Simulation summary

Task: estimate the MACE-MPA-0 (machine-learned potential) result for NbSi2C3 [P3m1].
Answer: heat of formation -0.05 eV per atom

Q: What does HSE06 hybrid DFT give for the (311) surface plane of SrB6 [Pm-3m] (film thickness 3.8 Å)?
A: The ionization potential (IP) is 3.91 eV.

Task: estimate the optB88-vdW result for SnCdTe2 [R-3m].
Answer: electronic DOS in a window of about ±0.2 eV centered on the Fermi energy 0.271 states/eV per atom and mean Fermi velocity ⟨vF⟩ 6.410 10⁵ m/s

Task: estimate the DFT (PBEsol) result for a (10-10)-oriented slab of Sc2GaN3 (~8 Å slab cut parallel to the {211} planes of the cubic parent structure).
Answer: electron affinity χ 3.45 eV

Q: What does r²SCAN+rVV10 give for neutral interstitial O in hexagonal LaCl3 [P63/m] (La-rich limit, 24-atom supercell) (remark: doubtful: it includes the strain energy of another functional's geometry)?
A: The formation energy E_f is 0.72 eV.

Q: What does r2SCAN meta-GGA give for the (11-20) surface plane of InAl2P3 [P3m1] (film thickness 4.0 Å)?
A: The electron affinity χ is 3.59 eV.

Task: estimate the DFT (PBEsol) result for a neutral O interstitial in cubic La2O3 [Ia-3] (40-atom cell, La-rich).
Answer: formation energy E_f 5.96 eV

Q: What does DFT (PBEsol) give for the (10-11) surface of Au4Al [R-3m] (10.3 Å film)?
A: The specific surface energy is 1.02 J/m².

Q: What does RPBE give for the (110) surface plane of L10 PdNi [P4/mmm] (film thickness 7.5 Å)?
A: The electronic DOS in a window of about ±0.2 eV centered on the Fermi energy is 1.733 states/eV per atom, the DOS spin polarization near EF is -76.77 % and the largest on-site spin moment is 0.939 Bohr magnetons.

Task: estimate the HSE06 hybrid DFT result for a nanosheet of Bi2Se2Te.
Answer: electron affinity χ 4.82 eV

Task: estimate the MACE-MPA-0+D3(BJ) (machine-learned potential) result for Mg4ZrGeO8 [I-4].
Answer: compression modulus 89 GPa

Task: estimate the r2SCAN meta-GGA result for SnGe3 [P63mc].
Answer: electronic DOS in a window of about ±0.4 eV centered on the Fermi energy 0.061 states/eV per atom